Calculated properties

* Mg3Pt3In2 (P63/mcm), neutral B interstitial, 32-atom cell: DFT-r2SCAN density of states within about 0.4 eV of the Fermi energy 0.324 states/eV per atom
* RuCo₂Cu (R3m, no. 160): optB88-vdW density of states within about 0.4 eV of the Fermi energy 1.274 states/eV per atom, electron spin polarization in an energy window around E_F -27.77 %, largest local spin magnetic moment μ_spin 1.610 μB